We ran vdW-DF2 on Fe₅Pt₄Ni₇ [#47] (remark: doubtful: it includes the strain energy of another functional's geometry) and found that its formation energy is -0.04 eV/atom.
We ran MACE-MPA-0 (machine-learned potential) on Fe₂Pt₂Pd₅ [#12] and found that its formation energy is -0.12 eV/atom.